Simulation summary

V atom inserted into amorphous ZrB2, relaxed from the largest voids, mean over sites by PBEsol on r2SCAN geometries (remark: not checked against measurements; a learned potential made the glass) => insertion energy relative to bulk V 0.10 eV
tetragonal molybdenum disilicide (space group I4/mmm, tetragonal), interstitial Rh by r2SCAN (remark: not checked against measurements; may not be converged with the cell's size) => heat of solution of Rh from bulk rhodium 3.78 eV
tetragonal Ru2Al3 (space group I4/mmm, tetragonal), interstitial C, most stable site, C next to 2 Al and 4 Ru, C taken from diamond by r2SCAN (remark: not checked against measurements) => solution energy without ZPE correction 1.76 eV
tetragonal iridium oxide (space group P42/mnm, tetragonal), Ag substituting for Ir by optB86b-vdW on r2SCAN geometries (remark: not checked against measurements) => dissolution energy of Ag with elemental bulk Ag and Ir as reference states 2.71 eV
HfN (space group Fm-3m), interstitial Be by PBEsol on r2SCAN geometries (remark: not checked against measurements; it pushes an atom of N off its site) => heat of solution of Be from bulk beryllium 5.17 eV
Sb atom inserted into amorphous Ta4N5, relaxed from the largest voids, mean over sites by PBEsol on r2SCAN geometries (remark: not checked against measurements; a learned potential made the glass; an estimate, as the glass settled further at some sites) => insertion energy relative to bulk Sb 1.18 eV
an extra Mg atom in amorphous HfO2, charge +2, Fermi level at mid-gap, mean over cells' lowest sites by PBEsol on r2SCAN geometries (remark: not checked against measurements; a learned potential made the glass; the glass settled further in some cells) => insertion energy relative to bulk Mg -2.68 eV, E_sol vs. isolated Mg atom -4.39 eV
cubic cobalt disilicide (space group Fm-3m, cubic), Pd substituting for Si by r2SCAN (remark: not checked against measurements) => dissolution energy of Pd with elemental bulk Pd and Si as reference states 1.35 eV
cubic trinickel aluminide (space group Pm-3m, cubic), V_Ni–N complex, N next to 5 Ni, including the vacancy's formation, N taken from NH3 with release of H2, removed Ni referred to the pure element by r2SCAN (remark: not checked against measurements; run without spin, though r2SCAN would give the crystal moments) => solution energy without ZPE correction 1.97 eV, E_sol (with ZPE) 1.57 eV
hexagonal tantalum disilicide (space group P6222, hexagonal), Rh substituting for Ta by RPBE on r2SCAN geometries (remark: not checked against measurements) => dissolution energy of Rh with elemental bulk Rh and Ta as reference states 0.89 eV
orthorhombic dinickel silicide (space group Pnma, orthorhombic), V_Ni–S complex, the lowest of the inequivalent Ni sites, S next to 8 Ni, one Si atom moved from its own site to a site of Ni, including the vacancy's formation, S taken from S2 gas, removed Ni referred to the pure element by r2SCAN (remark: not checked against measurements) => solution energy without ZPE correction 2.62 eV, E_sol (with ZPE) 2.66 eV
Ni2Al3 (space group P-3m1), Ru on Ni's site, rich limits set by the pure elements or spontaneous vacancies, ignoring other compounds by r2SCAN (remark: not checked against measurements) => Ru impurity formation energy in the Ni-rich limit, referenced to bulk Ru 0.50 eV, Ru impurity formation energy in the Al-rich limit, referenced to bulk Ru -1.10 eV
hexagonal Ti2AlC (space group P63/mmc, hexagonal), V_Al–He complex, He next to 3 Ti, including the vacancy's formation, He taken from He gas, removed Al referred to the pure element by PBEsol on rescaled r2SCAN geometries (remark: not checked against measurements) => solution energy without ZPE correction 3.60 eV, solution energy E_sol with r²SCAN ZPE 3.66 eV
Ca atom inserted into amorphous TiO2, charge +2, Fermi level at mid-gap, mean over cells' lowest sites by r2SCAN+rVV10 on r2SCAN geometries (remark: not checked against measurements; a learned potential made the glass) => insertion energy relative to bulk Ca -6.95 eV, E_sol vs. isolated Ca atom -9.19 eV
Rh atom inserted into amorphous MgAl2O4, charge 0, mean over cells' lowest sites by PBEsol on r2SCAN geometries (remark: not checked against measurements; a learned potential made the glass) => insertion energy relative to bulk Rh 3.49 eV, E_sol vs. isolated Rh atom -3.18 eV
Sb atom inserted into amorphous Si3N4, charge -1, Fermi level at mid-gap, mean over cells' lowest sites by r2SCAN (remark: not checked against measurements; a learned potential made the glass; the guest binds to a flaw of the glass in some cells) => insertion energy relative to bulk Sb 3.31 eV, E_sol vs. isolated Sb atom 0.77 eV
hexagonal niobium disilicide (space group P6222, hexagonal), Mn substituting for Nb, rich limits set by the pure elements or spontaneous vacancies, ignoring other compounds by RPBE on r2SCAN geometries (remark: not checked against measurements) => Mn impurity formation energy in the Nb-rich limit, referenced to bulk Mn 1.45 eV, Mn impurity formation energy in the Si-rich limit, referenced to bulk Mn -0.13 eV
Co atom inserted into amorphous LaAlO3, charge +3, Fermi level at mid-gap, mean over cells' lowest sites by PBEsol on r2SCAN geometries (remark: not checked against measurements; a learned potential made the glass) => insertion energy relative to bulk Co 2.50 eV, E_sol vs. isolated Co atom -3.32 eV
AuAl2 (space group Fm-3m), Mg on Al's site, rich limits set by the pure elements or spontaneous vacancies, ignoring other compounds by optB86b-vdW on r2SCAN geometries (remark: not checked against measurements) => Mg impurity formation energy in the Au-rich limit, referenced to bulk Mg -0.68 eV, Mg impurity formation energy in the Al-rich limit, referenced to bulk Mg -0.02 eV
organosilicate glass (SiCOH) with one methyl group to each Si (modelled as Si22C22O33H66), one Cl2 molecule, at one cell's lowest site, centred 1.91 Å from the nearest atom of the undisturbed glass, closest contact Cl to H 2.68 Å by PBE0-D3(BJ) on r2SCAN+rVV10 geometries (remark: not checked against measurements; the glass is a bond-switching model; for the intact gas, which may also react with the glass) => incorporation energy E_inc (free-gas reference, negative means bound) -0.40 eV
added iridium atom in amorphous SiOₓ at x = 1.5, charge +3, Fermi level at mid-gap, mean over cells' lowest sites by HSE06 on r2SCAN geometries (remark: not checked against measurements; the glass is a bond-switching model) => E_sol vs. isolated Ir atom 0.17 eV
hexagonal tungsten carbide (space group P-6m2, hexagonal), interstitial N, most stable site, N takes a site of C and pushes that atom out, N next to 1 C, host C displaced off the lattice sites, N taken from N2 gas by RPBE on rescaled r2SCAN geometries (remark: not checked against measurements) => solution energy without ZPE correction 4.14 eV, solution energy E_sol with r²SCAN ZPE 4.23 eV
hexagonal vanadium nitride (space group P-6m2, hexagonal), interstitial Ti by PBEsol on r2SCAN geometries (remark: not checked against measurements; it pushes an atom of V off its site) => heat of solution of Ti from bulk titanium 9.00 eV
Co atom inserted into amorphous As2Se3, charge +1, Fermi level at mid-gap, mean over cells' lowest sites by DD-PBE0 on r2SCAN geometries (remark: not checked against measurements; a learned potential made the glass; the guest binds to a flaw of the glass in some cells) => E_sol vs. isolated Co atom -4.08 eV
cubic ruthenium monosilicide (space group Pm-3m, cubic), interstitial vanadium by PBEsol on r2SCAN geometries (remark: not checked against measurements; the lone guest isn't fully relaxed; it pushes an atom of Si off its site) => heat of solution of V from bulk vanadium 6.89 eV
Ta2C (space group P-3m1), B trapped at a vacancy of C, B next to 6 Ta, including the vacancy's formation, B taken from B2H6 with release of H2, removed C referred to the pure element by RPBE on rescaled r2SCAN geometries (remark: not checked against measurements) => solution energy without ZPE correction 0.74 eV, solution energy E_sol with r²SCAN ZPE 0.45 eV
an extra V atom in amorphous Ta40W35Si25, relaxed from the largest voids, mean over sites by r2SCAN (remark: not checked against measurements; a learned potential made the glass; the glass settled further at some sites) => insertion energy relative to bulk V 0.53 eV
cubic niobium carbide (space group Fm-3m, cubic), V_Nb–B complex, B next to 3 C, including the vacancy's formation, B taken from α-rhombohedral B, removed Nb referred to the pure element by r2SCAN (remark: not checked against measurements; the defect's cell may have distorted, which slightly raises its energy) => solution energy without ZPE correction 4.54 eV
tetragonal niobium trialuminide (space group I4/mmm, tetragonal), Os substituting for Nb by optB86b-vdW on r2SCAN geometries (remark: not checked against measurements) => dissolution energy of Os with elemental bulk Os and Nb as reference states 1.34 eV
an extra Ir atom in amorphous SiO2 of low density, charge +1, Fermi level at mid-gap, mean over cells' lowest sites by PBEsol on r2SCAN geometries (remark: not checked against measurements; the glass is a bond-switching model) => insertion energy relative to bulk Ir 6.10 eV, E_sol vs. isolated Ir atom -2.28 eV
tetragonal Nb4N3 (space group I4/mmm, tetragonal), Hf substituting for Nb, the lowest of the inequivalent sites by RPBE on r2SCAN geometries (remark: not checked against measurements) => dissolution energy of Hf with elemental bulk Hf and Nb as reference states -0.99 eV
cubic Mo3Al (space group Pm-3n, cubic), V_Mo–He complex, He next to 10 Mo and 4 Al, including the vacancy's formation, He taken from He gas, removed Mo referred to the pure element by r2SCAN (remark: not checked against measurements) => solution energy without ZPE correction 4.86 eV, E_sol (with ZPE) 4.94 eV